First-principles data

Crystal	Symmetry	System	Functional	Remark	Result	experimental value
InAuPt	Imma, no. 74	-	LDA (VWN)	-	electronic density of states near the Fermi level (within about 0.2 eV) 0.208 states/eV per atom	-
3R-WS2	R3m	+4.5% biaxial strain in the (0001) plane	HSE12s	-	calculated minimum vertical band gap 1.613 eV	unstrained WS2 (3R, R3m): smallest direct gap 2.06 eV (77 K, A exciton transition energy, exciton binding not added)
ordered Sr0.5Ca0.5F2	P4/nmm, no. 129	2/2 superlattice	DFT-LDA	-	volume 13.8 Å³/atom	-
Ti3C2	R-3m, no. 166	-	HISS+SOC	-	electronic density of states near the Fermi level (within about 0.2 eV) 0.439 states/eV per atom	-
Mo2Ir	I4/mmm	-	vdW-DF2	-	E_f -0.11 eV atom⁻¹	-
Au3Cu2	Immm	-	HSE12	-	calculated E_gap 0.00 eV	-
RhMg	R-3m	-	PBEsol+DMFT	-	largest persistent d-electron local moment in the paramagnet 0.073 μB; maximum equal-time d-shell moment 0.994 μB; mass enhancement factor 1.150	-
HfSeH2	R-3m, no. 166	-	MACE-MPA-0+D3(BJ) (machine-learned potential)	without LO-TO splitting	top zone-centre optical mode 1310 cm-1	-